Simulation summary

[r2SCAN+rVV10] W2Rh2CoAl5 (P-1, No. 2), P-1 configuration: density of states within about 0.4 eV of the Fermi level = 0.406 states/eV per atom
[LDA] Sc6SnTe4S (C2/m, No. 12), constrained to the Sc6GeTe4S lattice: density of states within about 0.4 eV of the Fermi level = 0.502 states/eV per atom
[LDA] C6H12AgN2O8 (P-1), +2.4% biaxial strain in the (001) plane: density of states within about 0.4 eV of the Fermi level = 0.097 states/eV per atom
[r2SCAN] Pd3NiSn2Sb6 (R-3, No. 148), constrained to the Pd3AuSn2Sb6 lattice: density of states within about 0.4 eV of the Fermi level = 0.423 states/eV per atom
[PBEsol] Zr2W3TiC6 (P4mm): density of states within about 0.4 eV of the Fermi level = 0.379 states/eV per atom
[HSE06] Hf3Sc3Ru4Ir2 (P4/mmm, No. 123): density of states within about 0.4 eV of the Fermi level = 0.200 states/eV per atom
[PBEsol] Hf3Sc3Rh4In6 (Amm2, No. 38): density of states within about 0.4 eV of the Fermi level = 0.556 states/eV per atom
[rVV10] C12H8Br2AuN4 (P-1, No. 2), pressurized to 2.5 GPa (remark: doubtful: the average over energy may be far from the value at the Fermi level itself, and can even change the other way): density of states within about 0.4 eV of the Fermi level = 0.104 states/eV per atom
[HSE06] La4BiS7 (P-4m2, No. 115), pressurized to 3 GPa: density of states within about 0.4 eV of the Fermi level = 0.171 states/eV per atom
[PBEsol] MnAl12 (Im-3, No. 204), uniaxial [111] strain of +1.5%: density of states within about 0.4 eV of the Fermi level = 0.305 states/eV per atom, energy relative to the unstrained cell = 1.948 meV/atom, uniaxial stress, positive in tension = 2.574 GPa
[HSE06] W10O29 (P2/m), +2.4% shear strain between [001] and [010] (remark: doubtful: the cell isn't fully relaxed): density of states within about 0.4 eV of the Fermi level = 0.086 states/eV per atom, energy relative to the unstrained cell = 0.811 meV/atom, shear stress = 1.520 GPa
[rSCAN] NbSeS (P-3m1), P-3m1 order with 25% unlike pairs: density of states within about 0.4 eV of the Fermi level = 0.537 states/eV per atom
[HSE06] Co3Pt2PdNi6 (Pmm2, No. 25): density of states within about 0.4 eV of the Fermi level = 0.314 states/eV per atom, spin polarisation near the Fermi level = -34.44 %, largest spin moment on one atom = 2.416 μB
[SG4] PdGe2 (Cmce, No. 64), uniaxial [001] strain of +4.5%: density of states within about 0.4 eV of the Fermi level = 0.375 states/eV per atom
[PBEsol] LuAu3As2 (C2/m, No. 12), pressurized to 7.5 GPa: density of states within about 0.4 eV of the Fermi level = 0.229 states/eV per atom
[r2SCAN] Hf4ZrTi3O4 (Cm, No. 8), under biaxial strain of -1.6% in the (010) plane: density of states within about 0.4 eV of the Fermi level = 0.298 states/eV per atom, mean in-plane stress, positive in tension = -6.648 GPa
[PBEsol] NbNi3Si2 (C2/m, No. 12): density of states within about 0.4 eV of the Fermi level = 0.645 states/eV per atom
[LDA] Ge10SiC (Cm): density of states within about 0.4 eV of the Fermi level = 0.096 states/eV per atom
[AM05] Y3Pt3Sn (Cmcm): density of states within about 0.4 eV of the Fermi level = 0.632 states/eV per atom
[r2SCAN] Ni12AlP3 (P4/mmm), at 6 GPa: density of states within about 0.4 eV of the Fermi level = 0.706 states/eV per atom
[r2SCAN] Pd2AuTe6 (P-31c): density of states within about 0.4 eV of the Fermi level = 0.500 states/eV per atom, energy relative to the P-31m order with 67% unlike pairs = 3.241 meV/atom
[r2SCAN] Zr3TaAl2C2 (P-3m1, No. 164): density of states within about 0.4 eV of the Fermi level = 0.354 states/eV per atom
[vdW-DF2] Pt5Ni (P4/mmm, No. 123), spin-polarized, FM: density of states within about 0.4 eV of the Fermi level = 1.485 states/eV per atom, spin polarisation near the Fermi level = -9.85 %, largest spin moment on one atom = 0.588 μB
[r2SCAN] Hf4Ag3PdCu4 (Amm2, No. 38): density of states within about 0.4 eV of the Fermi level = 0.419 states/eV per atom, energy relative to the I4mm order = -1.396 meV/atom